Computed values

- RbNaCa2Cl6 in R3: HSE06 theoretical energy gap 6.70 eV
- MgSc2F8 in C2/m: r²SCAN electron effective mass 7.30 m_e